Simulation summary

## Mg₄Cd₂Te₅Se (P1)
revTPSS results
remark: doubtful: it includes the strain energy of another functional's geometry
energy of mixing from Mg2CdTe3 and Mg2CdSe3 in the Cc structure: 11.70 meV/atom